Simulation summary

Formula, Space group, System, Theory, Remark, Result
CaIn, #221, relaxed using the r2SCAN functional, PBEsol, the lattice has imaginary phonons at 295 K in one or more functionals, ⟨vF⟩ 9.56 ×10⁵ m/s
diamond-cubic Ge, Fd-3m, "vacancy of Ge next to interstitial F, net spin 0 μB at charge +1 and 1 μB at charge 0", r2SCAN, one charge would lose its carrier to a band; this method missed its lab check, (+/0) donor level above the valence band -0.10 eV; (+/0) donor level below the conduction band 0.54 eV
*TiF4 + *SiH3 → *TiF3 + *SiH3F on Si-terminated C54-type TiSi2(111), -, -, RPBE//rev-vdW-DF2, "only an estimate, as no saddle converged", activation energy relative to the separately adsorbed reactants 0.91 eV
wet-etch step in which aqueous F⁻ breaks the Si-O bond of the SiO2 cluster model Si(OH)F2-OSiH3, -, "with 2 extra explicit water molecules and 1 M etchant, via an associative route", LC-ωPBE-D3(BJ)/SMD//B3LYP-D4, this method missed its lab check, "free energy of the pre-reaction complex with respect to the isolated reactants at 25 °C -5.5 kJ mol⁻¹; first transition-state free energy referenced to the reactants at infinite separation (silicon–fluorine bond formation, 25 °C) 9.2 kJ mol⁻¹; Gibbs free energy at 25 °C of adduct intermediate Int1 referenced to the infinitely separated reactants -22.1 kJ mol⁻¹; ΔG of the second intermediate vs. separated reactants (adduct, 25 °C) 11.1 kJ mol⁻¹; free energy of TS3 with respect to the isolated reactants at 25 °C for Si–O bond cleavage with 2 hydrogen transfers 47.8 kJ mol⁻¹; product-complex free energy at 25 °C, referenced to the free reactants -19.0 kJ mol⁻¹"
amorphous indium gallium zinc oxide with an atomic ratio of In:Ga:Zn = 2:3:1, -, "O atom (bonded to 2 In and 1 Ga; 3.86 Å from the defect) at interstitial H (charge +1; as a hydroxyl; nearest metals Ga at 2.4 Å, In at 2.6 Å, In at 2.9 Å, Zn at 3.0 Å and Ga at 3.1 Å)", LAK on r2SCAN geometries, such values missed their lab check; a learned potential made the glass; includes a lasting rearrangement of the glass, ¹⁷O quadrupolar coupling constant C_Q 4.46 MHz
rutile TiO2/SiO2 (001) superlattice, -, "stress-free stack of alternating 5- and 1-cation-plane slabs, C2/m, ideal rutile coordinates with b ≥ a, evaluated for one domain at 0 K and constant strain", r2SCAN+rVV10 with PBEsol's Born charges and ε∞, this method missed its lab check; undoped rutile TiO2 comes out much too soft, cross-plane relative permittivity εr between applied fields of ±1 MV/cm 108; electric-field-induced polarisation along the stacking direction at 1 MV/cm 9.47 μC/cm²; stored energy density at an out-of-plane field of 1 MV/cm 4.63 J/cm³
ferroelectric orthorhombic ZrO2, -, point defect C_i, HSE06, -, distance between C and its nearest neighbor O in the +4 charge state 1.27 Å; distance between C and its nearest neighbor O in the +2 charge state 1.30 Å; distance between C and its nearest neighbor O in the 0 charge state 1.30 Å; distance between C and its nearest neighbor O in the -1 charge state 1.37 Å; distance between C and its nearest neighbor O in the -2 charge state 1.38 Å
hafnon (HfSiO4), -, "point defect P_Si, N↑ − N↓ equivalent to 0 μB at q = -1 and 1 μB at q = -2", HSE06, it has rearranged away from the named sites; one charge is never the lowest (negative U); from an extrapolated curve; such values missed their lab check, structural relaxation energy of the q = -2 state from the atomic positions of the q = -1 state 2.41 eV; Huang–Rhys factor S for relaxation in charge state -2 from the geometry of charge state -1 57
Ru, #194, "step running along [-12-10] that results from misorientation towards (0001) on the (10-11) surface, single-height step modelled by the stepped (30-34) surface without reconstruction, terraces 15.6 Å across ending in two closely spaced planes, edge termination most favoured by PBEsol, whose most undercoordinated atom is 7-coordinate Ru", PBEsol, such dipoles came out smaller than the few measured ones, step-induced dipole moment μ per edge repeat (μ > 0 lowers the work function) 0.179 D
amorphous Ga2O3, -, "Ga atom (bonded to 4 O at 1.84 to 1.93 Å), defect-free, quenched sample 4", r2SCAN, such values missed their lab check; a learned potential made the glass, quadrupole interaction constant C_Q of the ⁷¹Ga nucleus -17.9 MHz; EFG tensor asymmetry 0.83
neutral Ag atom interacting with a neutral Os atom in vacuum, -, "head-on impact, CM-frame energies, lowest electronic state obtained", scalar-relativistic LDA, not checked against measurements, r_min at 300 eV 0.967 Å; r_min at 1000 eV 0.735 Å; r_min at 3000 eV 0.542 Å
first intermediate in the aqueous cleavage of the Si-N bond of Si(NHSiH3)(OSiH3)(OH)-NHSiH3 (a cluster model of silicon oxynitride) by F⁻, -, "3 further explicit waters, etchant at 1 mol/L, associative path; at this point: adduct", B3LYP-D4/C-PCM, -, r(Si–N_leaving) 1.740 Å; length of the new Si-F bond 1.788 Å; angle subtended at the central atom by the added group and the leaving group 90 degrees